InLu₄Pd₅ in P4/mmm, no. 123 was studied in SevenNet-l3i5 (machine-learned potential), where its G_VRH equals 20.45 GPa, its Young's modulus (Voigt–Reuss–Hill average) equals 57.52 GPa, its elastic modulus C11 equals 128.4 GPa, its elastic modulus C12 equals 90.18 GPa, its elastic modulus C13 equals 87.36 GPa and its elastic modulus C33 equals 132.3 GPa.

Within r2SCAN+rVV10, Au₅Co in P4/mmm, no. 123 is found to have a cell volume per atom of 16.4 Å3/atom.

Within RPA@r2SCAN, InHSe in P-1 (remark: doubtful: it includes the strain energy of another functional's geometry) is found to have a formation energy from the elements of -0.39 eV per atom.

Be₂Hg₂MgS₅ in I4̄m2, no. 119 was studied in PET-OMat-S (machine-learned potential), where its elastic modulus C44 equals 28.38 GPa, its ν_H equals 0.323, its longitudinal acoustic velocity (polycrystalline average) equals 4.502 km s⁻¹, its isotropic aggregate V_S equals 2.300 km s⁻¹ and its elastic-constant Debye temperature T_D equals 280.0 K.